monoclinic In8AlGaAs10 (Pm, monoclinic); PBE0 (remark: doubtful: it includes the strain energy of another functional's geometry); E_mix (ref. In4GaAs5 and In4AlAs5, both R3m): 0.375 meV atom⁻¹